Cd2SF2 in P-3m1, no. 164 by r²SCAN+rVV10 -> energy of formation -1.80 eV per atom
SnTi4O10 in P-1, no. 2 by DFT-HSE06 -> energy of formation -2.86 eV per atom
TiTaIr3Pt3 in R-3m by DFT-PBEsol -> energy of formation -0.74 eV per atom
ZrYAs in P4/nmm, no. 129 by DFT-r2SCAN -> energy of formation -1.14 eV per atom